Calculated properties

a calculation of Eu²⁺'s light (r2SCAN+U ΔSCF and a learned potential's force constants) gives β-Ca2SiO4 [P21/c] a luminescence bandwidth of divalent europium at 300 K of 437 meV.
a calculation of Eu²⁺'s light (r2SCAN+U ΔSCF and a learned potential's force constants) predicts that Li₂CaO₂ [P-3m1] has a luminescence bandwidth of divalent europium at 300 K of 283 meV.